DFT results

At the transition-state theory on RPBE//r2SCAN+rVV10 level, the etch step (*O)SiF3 + CH3F(g) → *OCH3 + SiF4(g) (CH3F breaking the last Si-O back bond; once the site has reacted with 1 HF) on α-quartz SiO2(0001) with 9.7 geminal silanols per nm² (1.44 nm² cell) (remark: r2SCAN+rVV10 missed its lab check on barriers; other bonds change too) shows a common logarithm of the rate in s⁻¹ per empty site for crossing the barrier from the gas at 1 Torr and 25 °C of -77.9, a common logarithm of the rate in s⁻¹ per empty site for crossing the barrier from the gas at 1 Torr and 250 °C of -44.0 and a common logarithm of the rate in s⁻¹ per empty site for crossing the barrier from the gas at 1 Torr and 600 °C of -25.8.